DFT results

Task: estimate the r2SCAN+rVV10 result for Cl$_6$Cs$_2$CuIn (P6$_3$mc).
Answer: net magnetic moment 0.0 μB/atom

Q: What does r2SCAN+U give for NiFe2O4 (Pmma)?
A: The volume is 11 Å³/atom.

Task: estimate the r²SCAN result for Be$_3$CrSc$_2$ (R-3m).
Answer: volume 14 Å³/atom

Q: What does rev-vdW-DF2 give for H$_2$RhTi$_2$ (I4/mmm)?
A: The net magnetic moment is 0.0 μB/atom.

Task: estimate the r²SCAN result for CrIrLaO$_6$ (P312).
Answer: largest atomic moment 2.04 μB, magnetisation 0.00 T and lead of parallel spins over the best other order -271 meV per magnetic atom

Task: estimate the GGA-PBE result for BaN$_4$P$_2$ (P-31m).
Answer: volume 13 Å³/atom

Task: estimate the r²SCAN result for GeO$_6$Si$_2$ (Cm).
Answer: density 2.19 g/cm³, energy above competing phases 49 meV/atom and cohesive energy 5.93 eV/atom

Task: estimate the HSE result for Cd$_2$CsCuSe$_3$ (P4$_2$/mmc).
Answer: calculated least direct gap 0.79 eV and density 5.38 g/cm³

Q: What does r2SCAN+rVV10 give for Zn2NCl (Pna21)?
A: The shear modulus is 27 GPa and the Young's modulus is 69 GPa.

Task: estimate the r²SCAN result for BaCrO$_3$ (I4/mcm).
Answer: formation energy -2.6 eV/atom

Q: What does a study of an altermagnet's splitting in HSE06 (with r2SCAN+U's k-mesh correction) give for BaNiO₂ (Fdd2)?
A: The mean altermagnetic splitting in HSE06 is 0.071 eV.

Q: What does GGA-PBE give for ErGePd (P-62m)?
A: The formation energy is -1.0 eV/atom.

Task: estimate the r²SCAN result for Co$_2$Ga$_2$Ni (I4/mmm).
Answer: volume 12 Å³/atom

Q: What does r²SCAN give for Al$_3$Ni$_2$Rh (P-3m1)?
A: The net magnetic moment is 0.0 μB/atom.

Q: What does r²SCAN give for CaGd2TlN (Imma)?
A: The net magnetic moment is 0.0 μB/atom.

Q: What does r²SCAN give for FePd (P4/nmm)?
A: The calculated band gap is 0.0 eV.